Simulation summary

| Compound | Symmetry | System | Method | Remark | Result | experiment |
|---|---|---|---|---|---|---|
| ordered Sn₀.₅Si₀.₅C (112̄0) | P3m1 | film 8.4 angstroms in thickness | PET-OMAD-S (machine-learned potential) | - | E_surf 1.72 J/m² | - |
| HfZrGe2O8 | I-4 | - | HSE06@PBE | - | theoretical E_gap 6.11 eV | - |
| Si2CGe | P-4m2 | - | LDA | - | density of states N(E) averaged over approximately E_F ± 0.4 eV 0.118 states/eV per atom | - |
| ordered In₀.₅Al₀.₅Sb (112̄0) | P3m1 | film 4.5 angstroms in thickness | PBEsol | - | VBM depth below vacuum 5.21 eV | - |
| brucite H₂MgO₂ | P3̄m1 | ultrathin sheet, 4L | rVV10 | - | conduction band minimum below the vacuum level 1.20 eV | - |
| magnesium germanium nitride (112̄0) | P3m1 | film 9.6 angstroms in thickness | PBEsol | - | conduction band minimum below the vacuum level 4.08 eV | - |
| wurtzite CuI | P63mc | neutral I interstitial, 36-atom cell | LAK | - | theoretical maximum bandgap in the neighbourhood of the Fermi energy 2.042 eV; theoretical HOMO-LUMO gap 0.000 eV | undoped CuI (sphalerite, F-43m): band gap 3.06 eV (298 K) |
| Al₃C₃Zn (112̄0) | R3m | film 5.1 angstroms in thickness | r²SCAN | doubtful: it includes the strain energy of another functional's geometry | E_surf 1.88 J/m² | - |
| copper | - | (001)-oriented film, thickness ≈ 11 Å, Co substituted for the outermost Cu | WC | - | density of states N(E) averaged over approximately E_F ± 0.2 eV 0.928 states/eV per atom; spin polarization around the Fermi energy -64.43 %; maximum local spin moment 1.899 μ_B | - |
| Ba₂CaMoO₆ | I4/m | neutral native Mo interstitial, supercell of 30 atoms | r2SCAN+D3(BJ)-ATM | - | cell spin magnetic moment 0.000 μ_B; maximum local spin moment 0.940 μ_B | - |
| KF | - | (001) film, about 14 Å thick, with Rb for the outermost K | r²SCAN | doubtful | theoretical smallest direct gap 5.618 eV | - |
| HfNbO₈Ta₂ (010) | Imm2 | film 3.5 angstroms in thickness | PET-MAD-S 1.6 (machine-learned potential) | - | E_surf 1.44 J/m² | - |